DFT results

chalcopyrite MgSnP₂; r2SCAN; r2SCAN electron-phonon coupling constant λ at a doping of 0.05 holes per atom 0.273; ω_log (r2SCAN, 0.05 holes/atom) 15.2 meV; anisotropic Tc at a doping of 0.05 holes per atom (r2SCAN) 0.0 K; r2SCAN Tc for p-type doping of 0.05 holes per atom 0.0 K
Ag2HgSiTe3Se (space group Cm); r2SCAN; r2SCAN electron-phonon coupling constant λ at a doping of 0.05 holes per atom 0.331; ω_log (r2SCAN, 0.05 holes/atom) 5.4 meV; anisotropic Tc at a doping of 0.05 holes per atom (r2SCAN) 0.0 K; r2SCAN Tc for p-type doping of 0.05 holes per atom 0.0 K
BN (space group F-43m); r2SCAN; r2SCAN electron-phonon coupling constant λ at a doping of 0.05 holes per atom 0.412; ω_log (r2SCAN, 0.05 holes/atom) 99.6 meV; anisotropic Tc at a doping of 0.05 holes per atom (r2SCAN) 5.2 K; r2SCAN Tc for p-type doping of 0.05 holes per atom 5.3 K
K2SiAs2 (space group Ibam); r2SCAN; r2SCAN electron-phonon coupling constant λ at a doping of 0.05 holes per atom 0.101; ω_log (r2SCAN, 0.05 holes/atom) 14.9 meV; anisotropic Tc at a doping of 0.05 holes per atom (r2SCAN) 0.0 K; r2SCAN Tc for p-type doping of 0.05 holes per atom 0.0 K
NaAs (space group P2₁2₁2₁); r2SCAN; r2SCAN electron-phonon coupling constant λ at a doping of 0.05 holes per atom 0.377; ω_log (r2SCAN, 0.05 holes/atom) 10.8 meV; anisotropic Tc at a doping of 0.05 holes per atom (r2SCAN) 0.3 K; r2SCAN Tc for p-type doping of 0.05 holes per atom 0.3 K
Cu2HgSnSe2S2 (space group C2); r2SCAN; r2SCAN electron-phonon coupling constant λ at a doping of 0.05 holes per atom 0.12; ω_log (r2SCAN, 0.05 holes/atom) 10.0 meV; anisotropic Tc at a doping of 0.05 holes per atom (r2SCAN) 0.0 K; r2SCAN Tc for p-type doping of 0.05 holes per atom 0.0 K
Mg₂CdTe₃ (space group Cc); r2SCAN; r2SCAN electron-phonon coupling constant λ at a doping of 0.05 holes per atom 0.308; ω_log (r2SCAN, 0.05 holes/atom) 6.5 meV; anisotropic Tc at a doping of 0.05 holes per atom (r2SCAN) 0.0 K; r2SCAN Tc for p-type doping of 0.05 holes per atom 0.0 K
Cu₂CdSiTeS₃ (space group Cm); r2SCAN; r2SCAN electron-phonon coupling constant λ at a doping of 0.05 holes per atom 0.141; ω_log (r2SCAN, 0.05 holes/atom) 15.1 meV; anisotropic Tc at a doping of 0.05 holes per atom (r2SCAN) 0.0 K; r2SCAN Tc for p-type doping of 0.05 holes per atom 0.0 K
zinc-blende ZnTe; r2SCAN; r2SCAN electron-phonon coupling constant λ at a doping of 0.05 holes per atom 0.201; ω_log (r2SCAN, 0.05 holes/atom) 9.2 meV; anisotropic Tc at a doping of 0.05 holes per atom (r2SCAN) 0.0 K; r2SCAN Tc for p-type doping of 0.05 holes per atom 0.0 K
Ca₂In₂S₅ (space group P3̄m1); r2SCAN; r2SCAN electron-phonon coupling constant λ at a doping of 0.05 holes per atom 0.116; ω_log (r2SCAN, 0.05 holes/atom) 14.6 meV; anisotropic Tc at a doping of 0.05 holes per atom (r2SCAN) 0.0 K; r2SCAN Tc for p-type doping of 0.05 holes per atom 0.0 K
Cu₂In₂SeS₃ (space group C2); r2SCAN; r2SCAN electron-phonon coupling constant λ at a doping of 0.05 holes per atom 0.116; ω_log (r2SCAN, 0.05 holes/atom) 11.7 meV; anisotropic Tc at a doping of 0.05 holes per atom (r2SCAN) 0.0 K; r2SCAN Tc for p-type doping of 0.05 holes per atom 0.0 K
Cd₂Ge₂AsP₃ (space group C2); r2SCAN; r2SCAN electron-phonon coupling constant λ at a doping of 0.05 holes per atom 0.274; ω_log (r2SCAN, 0.05 holes/atom) 14.8 meV; anisotropic Tc at a doping of 0.05 holes per atom (r2SCAN) 0.0 K; r2SCAN Tc for p-type doping of 0.05 holes per atom 0.0 K